trigonal Sr₃Mg₂Ag₂P₄ in P3̄m1 by DFT (PBEsol) (remark: without LO-TO splitting) → highest zone-center phonon 331 cm⁻¹
orthorhombic LaMg₅Ga₂ in Immm by SevenNet-0 (machine-learned potential) → shear modulus (Hill average) 15.79 GPa, Young's modulus (Hill average) 41.89 GPa, Poisson's ratio (Hill average) 0.327, longitudinal speed of sound in a polycrystal 4.151 km/s, transverse speed of sound in a polycrystal 2.107 km/s, elastic Debye temperature 246.0 K
monoclinic Sc₃GaAl₄N₈ in Cm, +2% (010) biaxial strain, out-of-plane dimension fixed by MS-B86bl → hole mass (harmonic mean over directions) 1.216 m_e
Hg5SSeTe3 in R3m, +1.6% biaxial strain in the (0001) plane by DFT (r2SCAN) → strain normal to the (0001) plane -1.311 %
SbTeSe3 in P21/m, at 6 GPa by DFT (r2SCAN) → volume 25.0 Å³ per atom
hexagonal Ta₃GaC₂ in P6₃/mmc by DFT (r2SCAN) → density of states within about 0.4 eV of the Fermi level 0.201 states/eV per atom
trigonal AuAg₂InSn₄ in P3̄m1 by MACE-MPA-0 (machine-learned potential) → formation energy -0.01 eV per atom
hexagonal UGa in P6̄m2 by DFT (r2SCAN) → density of states within about 0.4 eV of the Fermi level 1.305 states/eV per atom, spin polarisation near the Fermi level 32.57 %
tetragonal LaSb₂O₄Cl in P4/mmm by MACE-MPA-0 (machine-learned potential) → elastic constant C11 154.3 GPa, elastic constant C12 84.90 GPa, elastic constant C13 35.52 GPa, elastic constant C33 94.32 GPa, elastic constant C44 -15.87 GPa
PdInF6 in P-1, -2.4% uniaxial strain along [100] by SevenNet-0 (machine-learned potential) → energy relative to the unstrained cell 0.565 meV/atom, uniaxial stress, positive in tension -0.541 GPa
hexagonal ZrO in P6̄2m, external pressure of 15 GPa by HSE12s → density of states within about 0.2 eV of the Fermi level 0.017 states/eV per atom
CoNiB in Aem2 by PET-OMat-S (machine-learned potential) → formation energy -0.25 eV per atom
Ta5NbC3 in P31m by DFT (PBEsol) → elastic constant C33 514.0 GPa, elastic constant C44 129.4 GPa, Poisson's ratio (Hill average) 0.272, longitudinal speed of sound in a polycrystal 5.726 km/s, transverse speed of sound in a polycrystal 3.206 km/s, elastic Debye temperature 444.6 K
rhombohedral CuRh₅Al₉ in R3, external pressure of 6 GPa by DFT-LDA → theoretical band gap 0.00 eV
tetragonal Ti₂RuNi₂Si₅ in P4/mmm by DFT (PBEsol) → density of states within about 0.4 eV of the Fermi level 0.495 states/eV per atom
cubic Zn₃PbTe₄ in P4̄3m by DFT (PBEsol) → volume 32.1 Å³ per atom
orthorhombic BeHg₃SeTe₃ in Amm2, external pressure of 3 GPa by MS2 → median energy of the optical transitions 3.407 eV
tetragonal Mg₂BeZn₂Te₅ in I4̄m2, uniaxial strain ∥ [110]: -2.4% by MS2 (remark: doubtful: the result may owe much to the strain of another method's geometry) → theoretical band gap 2.18 eV
tetragonal La₂TiN₂Se₂ in I4/mmm by DFT (PBEsol) (remark: without LO-TO splitting) → highest zone-center phonon 452 cm⁻¹
Ba3ZnP2O in P4/mmm by DFT (PBEsol) → formation energy -1.23 eV per atom
orthorhombic ordered Mg₀.₅Hg₀.₅Te in Pmn2₁, uniaxial strain ∥ [010]: +0.75% by hybrid DFT (HSE06) → electron effective mass 0.11 electron masses
tetragonal Ti₃MoAl₂ in P4/mmm, external pressure of 6 GPa by DFT (r2SCAN) → volume 15.4 Å³ per atom
tetragonal Pb₂Zn₂SeTe₃ in P4̄m2 by DFT (r2SCAN) → median energy of the optical transitions 3.622 eV
NaBeP in P63/mmc by DD-RSH-CAM → theoretical smallest direct gap 2.655 eV